Within r2SCAN + T-matrix and Boltzmann transport, sodium replacing silicon in β-Si₃N₄ (charge state -3, free-carrier scattering neglected, defect concentration 1 × 10²⁰ cm⁻³, directionally averaged) (remark: this method missed its lab check on dopants that give free carriers; the defect's scattering is probably a little low; this method makes the pure crystal's conductivity far too high) is found to have a κ_lat at room temperature with boundary scattering (L = 20 nm) of 15.1 W/m·K, a κ_lat at room temperature with boundary scattering (L = 100 nm) of 25.2 W/m·K and a κ_lat at room temperature with boundary scattering (L = 1000 nm) of 39.5 W/m·K. Within PBEsol (partly with r2SCAN force constants) + T-matrix and Boltzmann transport, aluminum replacing gallium in gallium arsenide GaAs (neutral charge state) (remark: the same calculation in r2SCAN missed its lab check) is found to have a lattice thermal conductivity at room temperature for a defect concentration of 1 × 10¹⁷ cm⁻³ of 35.9 W/m·K, a lattice thermal conductivity at room temperature for a defect concentration of 1 × 10¹⁸ cm⁻³ of 35.9 W/m·K, a κ_L at room temperature with 1 × 10¹⁹ defects/cm³ of 35.4 W/m·K, a lattice contribution to the thermal conductivity at room temperature with 1 × 10²⁰ defects per cm³ of 32.1 W/m·K and a lattice thermal conductivity κ_L (300 K, 1e21 defects/cm³) of 20.7 W/m·K. Al on In's site in bixbyite In2O3 (space group Ia-3) (S6-symmetric In site, neutral, 1e20 defects/cm³) was studied in PBEsol (partly with r2SCAN force constants) + T-matrix and Boltzmann transport (remark: the same calculation in r2SCAN missed its lab check), where its κ_lat at room temperature with boundary scattering (L = 20 nm) equals 3.44 W/m·K, its κ_lat at room temperature with boundary scattering (L = 100 nm) equals 5.73 W/m·K and its κ_lat at room temperature with boundary scattering (L = 1000 nm) equals 9.63 W/m·K. Phosphorus replacing boron in c-BN (N_defect = 1e20 cm^-3, charge state +2, free-carrier scattering omitted) was studied in HSE06 (partly with r2SCAN force constants) + T-matrix and Boltzmann transport (remark: the same calculation in r2SCAN missed its lab check on dopants that give free carriers), where its κ_L (300 K, defect mass perturbation only) equals 539 W/m·K. Fluorine in an interstitial position in alpha-BeO (charge state -1, free-carrier scattering neglected, defect concentration 1 × 10²⁰ cm⁻³, directionally averaged) was studied in HSE06 (partly with r2SCAN force constants) + T-matrix and Boltzmann transport (remark: the same calculation in r2SCAN missed its lab check on dopants that give free carriers; the defect's scattering is probably a little low), where its phonon thermal conductivity at room temperature including only the defect's force-constant perturbation and not its mass equals 155 W/m·K. Zirconium replacing aluminum in aluminum nitride AlN (charge state +1, free-carrier scattering neglected, defect concentration 1 × 10²⁰ cm⁻³, directionally averaged) was studied in PBEsol (partly with r2SCAN force constants) + T-matrix and Boltzmann transport (remark: the same calculation in r2SCAN missed its lab check on dopants that give free carriers; the defect's scattering is probably a little low), where its κ_lat at room temperature with the defect modeled as a pure force-constant perturbation equals 200 W/m·K. Scandium replacing carbon in 3C-SiC (charge state +3, Sc relaxed off-center, resembling an interstitial–vacancy pair, free-carrier scattering neglected) was studied in HSE06 (partly with r2SCAN force constants) + T-matrix and Boltzmann transport (remark: the same calculation in r2SCAN missed its lab check on dopants that give free carriers; the defect's scattering is probably a little low; rough, as it's largely extrapolated to long waves; from a small supercell, whose images affect the defect strongly; rough, as an atom is too loosely held to be harmonic), where its lattice thermal conductivity κ_L (300 K, 1e21 defects/cm³) equals 33.6 W/m·K. Ge on C's site in C (space group Fd-3m) (neutral) was studied in HSE06 (partly with r2SCAN force constants) + T-matrix and Boltzmann transport (remark: the same calculation in r2SCAN missed its lab check), where its lattice thermal conductivity at room temperature for a defect concentration of 1 × 10¹⁷ cm⁻³ equals 2590 W/m·K, its lattice thermal conductivity at room temperature for a defect concentration of 1 × 10¹⁸ cm⁻³ equals 2400 W/m·K, its κ_L at room temperature with 1 × 10¹⁹ defects/cm³ equals 1670 W/m·K and its lattice contribution to the thermal conductivity at room temperature with 1 × 10²⁰ defects per cm³ equals 637 W/m·K. Within r2SCAN + T-matrix and Boltzmann transport, cadmium replacing zinc in zinc telluride ZnTe (neutral point defects, number density 1·10²⁰ cm⁻³) (remark: this method missed its lab check; a lower structure may have been missed; this charge state may not be the stable one) is found to have a κ_L (300 K, defect mass perturbation only) of 16.8 W/m·K and a κ_lat at room temperature with the defect modeled as a pure force-constant perturbation of 16.5 W/m·K. Within PBEsol (partly with r2SCAN force constants) + T-matrix and Boltzmann transport, As on Zn's site in ZnInGaO4 (space group R3m) (ordered model, charge +1, no free-carrier scattering, 1e20 defects/cm³, averaged over directions) (remark: the same calculation in r2SCAN missed its lab check on dopants that give free carriers; the real, disordered material conducts heat much less well; rough, as it relaxed to another structure than r2SCAN's; that move may be an artifact of one k-point) is found to have a κ_L (300 K, defect mass perturbation only) of 23.1 W/m·K. As on O's site in β-Ga2O3 (space group C2/m) (threefold (two tetrahedral Ga neighbors) O site, charge +1, no free-carrier scattering, averaged over directions) was studied in r2SCAN + T-matrix and Boltzmann transport (remark: this method missed its lab check on dopants that give free carriers; the defect's scattering is probably a little low), where its lattice thermal conductivity at room temperature for a defect concentration of 1 × 10¹⁷ cm⁻³ equals 18.7 W/m·K, its lattice thermal conductivity at room temperature for a defect concentration of 1 × 10¹⁸ cm⁻³ equals 18.6 W/m·K, its κ_L at room temperature with 1 × 10¹⁹ defects/cm³ equals 17.9 W/m·K, its lattice contribution to the thermal conductivity at room temperature with 1 × 10²⁰ defects per cm³ equals 14.0 W/m·K and its lattice thermal conductivity κ_L (300 K, 1e21 defects/cm³) equals 7.50 W/m·K. Within r2SCAN + T-matrix and Boltzmann transport, gallium replacing zirconium in monoclinic ZrO₂ (space group No. 14) (charge state -1, free-carrier scattering neglected, defect concentration 1 × 10²⁰ cm⁻³, directionally averaged) (remark: this method missed its lab check on dopants that give free carriers; the defect's scattering is probably a little low; the host's anharmonic force constants fit less well than usual) is found to have a κ_lat at room temperature with boundary scattering (L = 20 nm) of 4.71 W/m·K, a κ_lat at room temperature with boundary scattering (L = 100 nm) of 6.68 W/m·K and a κ_lat at room temperature with boundary scattering (L = 1000 nm) of 8.65 W/m·K.